Computed values

Crystal, Space group, Functional, Remark, Mixing enthalpy with respect to C2 GeSi4 and C2 SnSi4 [meV/atom]
ordered Sn0.1Ge0.1Si0.8, "P1, No. 1", DFT (PBE), doubtful: it includes the strain energy of another functional's geometry, 3.581